We ran binary-encounter-Bethe (BEB) theory on Hartree-Fock orbitals with an ωB97M-V threshold on gaseous ScI2 (name: scandium diiodide) (remark: not checked against measurements; its ionization threshold is unsure) and found that its total electron-impact ionization cross section at 50 eV is 14.8 Å², its total electron-impact ionization cross section at 70 eV is 14.5 Å², its total electron-impact ionization cross section at 100 eV is 13.2 Å², its total electron-impact ionization cross section at 200 eV is 9.65 Å², its total electron-impact ionization cross section at 500 eV is 5.35 Å² and its total electron-impact ionization cross section at 1000 eV is 3.17 Å².
When gaseous Ta(SH)3 (name: tris(sulfanyl)tantalum) is calculated with binary-encounter-Bethe (BEB) theory on G0W0 levels//ωB97X-D3(BJ) (remark: not checked against measurements; a ground state's spin is unsure), the total electron-impact ionization cross section at 50 eV is 18.2 Å², the total electron-impact ionization cross section at 70 eV is 18.3 Å², the total electron-impact ionization cross section at 100 eV is 17.0 Å², the total electron-impact ionization cross section at 200 eV is 12.7 Å², the total electron-impact ionization cross section at 500 eV is 7.11 Å² and the total electron-impact ionization cross section at 1000 eV is 4.23 Å².
When gaseous Sb(OH)2 (name: dihydroxoantimony) is calculated with binary-encounter-Bethe (BEB) theory on G0W0 levels//ωB97X-D3(BJ) (remark: not checked against measurements), the total electron-impact ionization cross section at 50 eV is 8.05 Å², the total electron-impact ionization cross section at 70 eV is 8.50 Å², the total electron-impact ionization cross section at 100 eV is 8.30 Å², the total electron-impact ionization cross section at 200 eV is 6.67 Å², the total electron-impact ionization cross section at 500 eV is 3.96 Å² and the total electron-impact ionization cross section at 1000 eV is 2.41 Å².
We ran binary-encounter-Bethe (BEB) theory on G0W0 levels//ωB97X-D3(BJ) on gaseous Ru(PhEt)(C4H6) (name: (butadiene)(ethylbenzene)ruthenium) (remark: not checked against measurements) and found that its total electron-impact ionization cross section at 50 eV is 38.1 Å², its total electron-impact ionization cross section at 70 eV is 39.7 Å², its total electron-impact ionization cross section at 100 eV is 38.2 Å², its total electron-impact ionization cross section at 200 eV is 29.9 Å², its total electron-impact ionization cross section at 500 eV is 17.4 Å² and its total electron-impact ionization cross section at 1000 eV is 10.5 Å².
When gaseous Zr(NEt2)2 (name: bis(diethylamido)zirconium) is calculated with binary-encounter-Bethe (BEB) theory on G0W0 levels//ωB97X-D3(BJ) (remark: not checked against measurements; a ground state's spin is unsure; spin-contaminated), the total electron-impact ionization cross section at 50 eV is 35.1 Å², the total electron-impact ionization cross section at 70 eV is 36.3 Å², the total electron-impact ionization cross section at 100 eV is 34.8 Å², the total electron-impact ionization cross section at 200 eV is 27.0 Å², the total electron-impact ionization cross section at 500 eV is 15.6 Å² and the total electron-impact ionization cross section at 1000 eV is 9.41 Å².
We ran binary-encounter-Bethe (BEB) theory on G0W0 levels//ωB97X-D3(BJ) on gaseous WMe5 (name: pentamethyltungsten) (remark: not checked against measurements) and found that its total electron-impact ionization cross section at 50 eV is 23.3 Å², its total electron-impact ionization cross section at 70 eV is 24.1 Å², its total electron-impact ionization cross section at 100 eV is 23.0 Å², its total electron-impact ionization cross section at 200 eV is 17.8 Å², its total electron-impact ionization cross section at 500 eV is 10.2 Å² and its total electron-impact ionization cross section at 1000 eV is 6.14 Å².
When gaseous TiCl(NMe2)2 (name: chlorobis(dimethylamido)titanium) is calculated with binary-encounter-Bethe (BEB) theory on G0W0 levels//ωB97X-D3(BJ) (remark: not checked against measurements), the total electron-impact ionization cross section at 50 eV is 23.6 Å², the total electron-impact ionization cross section at 70 eV is 24.9 Å², the total electron-impact ionization cross section at 100 eV is 24.1 Å², the total electron-impact ionization cross section at 200 eV is 19.1 Å², the total electron-impact ionization cross section at 500 eV is 11.2 Å² and the total electron-impact ionization cross section at 1000 eV is 6.79 Å².
When gaseous MnCp(CO)(PF3) (name: carbonyl(cyclopentadienyl)(trifluorophosphine)manganese) is calculated with binary-encounter-Bethe (BEB) theory on Hartree-Fock orbitals with an ωB97M-V threshold (remark: not checked against measurements; a ground state's spin is unsure), the total electron-impact ionization cross section at 50 eV is 17.8 Å², the total electron-impact ionization cross section at 70 eV is 19.9 Å², the total electron-impact ionization cross section at 100 eV is 20.4 Å², the total electron-impact ionization cross section at 200 eV is 17.6 Å², the total electron-impact ionization cross section at 500 eV is 11.1 Å² and the total electron-impact ionization cross section at 1000 eV is 6.93 Å².
We ran binary-encounter-Bethe (BEB) theory on G0W0 levels//ωB97X-D3(BJ) on gaseous SiH2(NEt2) (name: (diethylamido)dihydridosilicon) (remark: not checked against measurements) and found that its total electron-impact ionization cross section at 50 eV is 17.8 Å², its total electron-impact ionization cross section at 70 eV is 18.6 Å², its total electron-impact ionization cross section at 100 eV is 17.8 Å², its total electron-impact ionization cross section at 200 eV is 13.8 Å², its total electron-impact ionization cross section at 500 eV is 7.95 Å² and its total electron-impact ionization cross section at 1000 eV is 4.78 Å².
We ran binary-encounter-Bethe (BEB) theory on Hartree-Fock orbitals with an ωB97M-V threshold on gaseous As(NH2)(NHtBu)2 (name: aminobis(tert-butylamino)arsine) (remark: not checked against measurements) and found that its total electron-impact ionization cross section at 50 eV is 29.4 Å², its total electron-impact ionization cross section at 70 eV is 31.4 Å², its total electron-impact ionization cross section at 100 eV is 30.6 Å², its total electron-impact ionization cross section at 200 eV is 24.4 Å², its total electron-impact ionization cross section at 500 eV is 14.3 Å² and its total electron-impact ionization cross section at 1000 eV is 8.64 Å².
We ran binary-encounter-Bethe (BEB) theory on G0W0 levels//ωB97X-D3(BJ) on gaseous HfCp2Cl (name: chlorobis(cyclopentadienyl)hafnium) (remark: not checked against measurements) and found that its total electron-impact ionization cross section at 50 eV is 31.9 Å², its total electron-impact ionization cross section at 70 eV is 33.0 Å², its total electron-impact ionization cross section at 100 eV is 31.6 Å², its total electron-impact ionization cross section at 200 eV is 24.6 Å², its total electron-impact ionization cross section at 500 eV is 14.2 Å² and its total electron-impact ionization cross section at 1000 eV is 8.56 Å².
When gaseous La(NMe2)2(OH) (name: bis(dimethylamido)(hydroxo)lanthanum) is calculated with binary-encounter-Bethe (BEB) theory on G0W0 levels//ωB97X-D3(BJ) (remark: not checked against measurements), the total electron-impact ionization cross section at 50 eV is 25.3 Å², the total electron-impact ionization cross section at 70 eV is 26.6 Å², the total electron-impact ionization cross section at 100 eV is 25.8 Å², the total electron-impact ionization cross section at 200 eV is 20.4 Å², the total electron-impact ionization cross section at 500 eV is 11.9 Å² and the total electron-impact ionization cross section at 1000 eV is 7.19 Å².
We ran binary-encounter-Bethe (BEB) theory on G0W0 levels//ωB97X-D3(BJ) on gaseous Mn(CO)2 (name: dicarbonylmanganese) (remark: not checked against measurements) and found that its total electron-impact ionization cross section at 50 eV is 10.2 Å², its total electron-impact ionization cross section at 70 eV is 11.2 Å², its total electron-impact ionization cross section at 100 eV is 11.4 Å², its total electron-impact ionization cross section at 200 eV is 9.85 Å², its total electron-impact ionization cross section at 500 eV is 6.29 Å² and its total electron-impact ionization cross section at 1000 eV is 3.95 Å².
When gaseous Si(OMe)3 (name: trimethoxosilicon) is calculated with binary-encounter-Bethe (BEB) theory on G0W0 levels//ωB97X-D3(BJ) (remark: not checked against measurements), the total electron-impact ionization cross section at 50 eV is 15.9 Å², the total electron-impact ionization cross section at 70 eV is 17.2 Å², the total electron-impact ionization cross section at 100 eV is 17.0 Å², the total electron-impact ionization cross section at 200 eV is 13.9 Å², the total electron-impact ionization cross section at 500 eV is 8.33 Å² and the total electron-impact ionization cross section at 1000 eV is 5.09 Å².
When gaseous HfOCl (name: chlorooxohafnium) is calculated with binary-encounter-Bethe (BEB) theory on G0W0 levels//ωB97X-D3(BJ) (remark: not checked against measurements), the total electron-impact ionization cross section at 50 eV is 9.70 Å², the total electron-impact ionization cross section at 70 eV is 10.1 Å², the total electron-impact ionization cross section at 100 eV is 9.72 Å², the total electron-impact ionization cross section at 200 eV is 7.68 Å², the total electron-impact ionization cross section at 500 eV is 4.51 Å² and the total electron-impact ionization cross section at 1000 eV is 2.73 Å².
When gaseous Hf(NMe2)2(OMe) (name: bis(dimethylamido)(methoxo)hafnium) is calculated with binary-encounter-Bethe (BEB) theory on G0W0 levels//ωB97X-D3(BJ) (remark: not checked against measurements), the total electron-impact ionization cross section at 50 eV is 26.9 Å², the total electron-impact ionization cross section at 70 eV is 28.2 Å², the total electron-impact ionization cross section at 100 eV is 27.3 Å², the total electron-impact ionization cross section at 200 eV is 21.6 Å², the total electron-impact ionization cross section at 500 eV is 12.6 Å² and the total electron-impact ionization cross section at 1000 eV is 7.65 Å².
We ran binary-encounter-Bethe (BEB) theory on G0W0 levels//ωB97X-D3(BJ) on gaseous SnMe2(NH2) (name: amidodimethyltin) (remark: not checked against measurements) and found that its total electron-impact ionization cross section at 50 eV is 13.8 Å², its total electron-impact ionization cross section at 70 eV is 14.1 Å², its total electron-impact ionization cross section at 100 eV is 13.4 Å², its total electron-impact ionization cross section at 200 eV is 10.2 Å², its total electron-impact ionization cross section at 500 eV is 5.81 Å² and its total electron-impact ionization cross section at 1000 eV is 3.48 Å².
When gaseous WCp(CO) (name: carbonyl(cyclopentadienyl)tungsten) is calculated with binary-encounter-Bethe (BEB) theory on G0W0 levels//ωB97X-D3(BJ) (remark: not checked against measurements; a ground state's spin is unsure), the total electron-impact ionization cross section at 50 eV is 20.4 Å², the total electron-impact ionization cross section at 70 eV is 21.3 Å², the total electron-impact ionization cross section at 100 eV is 20.6 Å², the total electron-impact ionization cross section at 200 eV is 16.3 Å², the total electron-impact ionization cross section at 500 eV is 9.58 Å² and the total electron-impact ionization cross section at 1000 eV is 5.81 Å².
When gaseous Al(NEtMe)2 (name: bis(ethylmethylamido)aluminium) is calculated with binary-encounter-Bethe (BEB) theory on G0W0 levels//ωB97X-D3(BJ) (remark: not checked against measurements), the total electron-impact ionization cross section at 50 eV is 25.6 Å², the total electron-impact ionization cross section at 70 eV is 26.7 Å², the total electron-impact ionization cross section at 100 eV is 25.6 Å², the total electron-impact ionization cross section at 200 eV is 20.0 Å², the total electron-impact ionization cross section at 500 eV is 11.6 Å² and the total electron-impact ionization cross section at 1000 eV is 6.97 Å².
When gaseous MnCp(C2Me2)(CO) (name: (2-butyne)(carbonyl)(cyclopentadienyl)manganese) is calculated with binary-encounter-Bethe (BEB) theory on G0W0 levels//ωB97X-D3(BJ) (remark: not checked against measurements; a ground state's spin is unsure), the total electron-impact ionization cross section at 50 eV is 28.3 Å², the total electron-impact ionization cross section at 70 eV is 30.2 Å², the total electron-impact ionization cross section at 100 eV is 29.7 Å², the total electron-impact ionization cross section at 200 eV is 24.2 Å², the total electron-impact ionization cross section at 500 eV is 14.6 Å² and the total electron-impact ionization cross section at 1000 eV is 8.93 Å².
We ran binary-encounter-Bethe (BEB) theory on G0W0 levels//ωB97X-D3(BJ) on gaseous Ga(EtCp)Me (name: (ethylcyclopentadienyl)(methyl)gallium) (remark: not checked against measurements) and found that its total electron-impact ionization cross section at 50 eV is 24.0 Å², its total electron-impact ionization cross section at 70 eV is 25.0 Å², its total electron-impact ionization cross section at 100 eV is 24.1 Å², its total electron-impact ionization cross section at 200 eV is 19.1 Å², its total electron-impact ionization cross section at 500 eV is 11.3 Å² and its total electron-impact ionization cross section at 1000 eV is 6.93 Å².